Compound  Case  Functional  Remark  ΔE_vac relative to the adsorbate-free surface [eV]
amorphous SiO2 with 4.1 OH groups/nm²  adsorbed product of the step O-H* + O-SiH(NMe2)2* → (O)2SiH(NMe2)* + HNMe2 (earlier: SiH(NMe2)3 binds at O-H and loses NMe2 as HNMe2), adsorbed at an areal density of 0.69/nm²  r2SCAN on r2SCAN+rVV10 geometries  one small patch, and a learned potential made the glass; the surface is metastable, as it has a lower form; the product may have lower forms  -0.29